Simulation summary

We ran r²SCAN with half a core hole on the mean spectrum of 8 random O atoms in amorphous form of InGaZnO$_4$ (defect-free, quenched sample 7, 1 eV broadening, energy scale calibrated to ZnO's measured peak) (remark: not checked against measurements; a learned potential made the glass) and found that its peak cross-section of the O K-edge absorption (the only peak) is 1.01 Mb.